Calculated properties

Crystal & Symmetry & System & Functional & Result \\
\hline
HgZnSnSe4 & I-4 & - & GGA-PBEsol & mean atomic volume 27 Å3/atom \\
Ge$_{2}$Sn(11$\bar{2}$0) slab & P3m1 & 8.5 Å film, hydrogen-capped & GGA-PBEsol & ionization potential 4.4 eV \\
IrSi$_{2}$Ti & - & slab model of the (010) surface, about 9 Å thick (on the ordered crystal's own axes), with Al for the outermost Si & GGA-PBE & DOS within ~0.2 eV of E$_{F}$ 0.786 states/eV per atom \\
ordered W$_{0.5}$Mo$_{0.5}$C(11$\bar{2}$0) slab & P$\bar{6}$m2 & 5.8 Å film & r²SCAN & vacuum work function 4.5 eV \\